DFT results

We ran PBEsol on orthorhombic Pb$_2$STe (Pmm2) and found that its mean electron mass is 0.18 electron masses.
We ran GLLB-SC on berlinite (AlPO$_4$) (+3% strain applied along the [11-20] axis) and found that its mean electron mass is 0.56 electron masses.
When tetragonal Li$_2$Si$_2$O$_5$ (I4$_1$/a) is calculated with PBE, the mean electron mass is 0.67 electron masses.
We ran PBEsol on orthorhombic NaNO$_2$ (Imm2) and found that its mean electron mass is 2.84 electron masses.
We ran PBE+D3(BJ) on trigonal Al$_4$Te$_2$SeS (P3m1) (+1% strain applied along the [1-100] axis) and found that its mean electron mass is 0.43 electron masses.
We ran PBEsol on monoclinic Mg$_2$InAl$_3$O$_8$ (Cm) (-2.4% (100) biaxial strain, out-of-plane dimension fixed) and found that its mean electron mass is 0.34 electron masses.
When Mg8S7Se (P3m1) (+1% uniaxial strain along [0001], other dimensions held) is calculated with r²SCAN, the mean electron mass is 0.27 electron masses.
We ran LDA on W3MoSe4Te4 (Pm) (+2.4% uniaxial strain along [100], other dimensions held) and found that its mean electron mass is 0.57 electron masses.
When yavapaiite-type BaGeP$_2$O$_8$ (C2/m) (-2% strain applied along the [100] axis) is calculated with PBE, the mean electron mass is 0.64 electron masses.
We ran PBE on orthorhombic SiGe (Pmm2) (biaxial ε$_∥$ = +1.5%, (001) plane) and found that its mean electron mass is 0.11 electron masses.
When Li2CdSnS4 (Pmn21) (+1.5% biaxial strain in the (010) plane) is calculated with mBJ, the mean electron mass is 0.41 electron masses.
We ran SCAN on monoclinic InAlS$_3$ (Cm) (remark: doubtful) and found that its mean electron mass is 0.52 electron masses.
When rhombohedral SrSc$_2$TiO$_6$ (R3) is calculated with LAK (remark: doubtful), the mean electron mass is 4.91 electron masses.
When orthorhombic YSc$_2$InN$_4$ (Pmm2) (biaxial ε$_∥$ = +1%, (001) plane) is calculated with PBEsol, the mean electron mass is 0.26 electron masses.
When tetragonal CaAl$_2$TiO$_6$ (I-42m) is calculated with RPBE, the mean electron mass is 1.42 electron masses.
We ran vdW-DF2 on ScAl3N4 (Cm) (+2% biaxial strain in the (100) plane) (remark: doubtful) and found that its mean electron mass is 0.95 electron masses.
When NaYSn2O6 (P4/mmm) is calculated with PBEsol, the mean electron mass is 0.23 electron masses.
When cubic Cd$_4$TeS$_3$ (P-43m) (+2.4% strain applied along the [111] axis) is calculated with PBE, the mean electron mass is 0.09 electron masses.
When trigonal SnPtS$_4$ (P3m1) is calculated with LDA, the mean electron mass is 0.54 electron masses.
When orthorhombic SnPb$_2$SeTe$_2$ (Imm2) is calculated with PBE (remark: doubtful), the mean electron mass is 0.31 electron masses.
When monoclinic MgZn$_5$O$_6$ (Cm) is calculated with PBEsol, the mean electron mass is 0.19 electron masses.
We ran LDA on tetragonal CsPb$_2$I$_5$ (I4/mcm) (remark: doubtful) and found that its mean electron mass is 0.35 electron masses.
When Sr2GaTaO6 (I4/m) (+0.5% biaxial strain in the (001) plane) is calculated with PBE, the mean electron mass is 1.39 electron masses.
We ran PBE+D3(BJ) on trigonal Se (-2.25% strain applied along the [11-20] axis) and found that its mean electron mass is 0.09 electron masses.
We ran PBE on In4Ga3AlN8 (Pm) (+4.5% shear strain between [001] and [010]) and found that its mean electron mass is 0.07 electron masses.
When K2NiF4-type Sr$_2$SnO$_4$ (I4/mmm) (biaxial ε$_∥$ = +2%, (100) plane) is calculated with vdW-DF-cx, the mean electron mass is 0.35 electron masses.
When rhombohedral GeSi$_7$ (R3m) (-1.5% strain applied along the [0001] axis) is calculated with GFN1-xTB (tight binding) (remark: doubtful: the gap is so narrow that the bands may be inverted), the mean electron mass is 0.31 electron masses.
We ran LDA on Li2InCl5 (I4/m) and found that its mean electron mass is 0.87 electron masses.
When rhombohedral Zr$_3$Ge$_3$N$_8$ (R3) is calculated with PBE, the mean electron mass is 0.37 electron masses.
When sinoite (Si$_2$N$_2$O) (-1% strain applied along the [100] axis) is calculated with PBE, the mean electron mass is 0.45 electron masses.
When monoclinic Pb$_2$ZrHfSe$_6$ (Cm) is calculated with rSCAN, the mean electron mass is 0.57 electron masses.
When LaAlInN3 (P3m1) is calculated with LDA, the mean electron mass is 0.46 electron masses.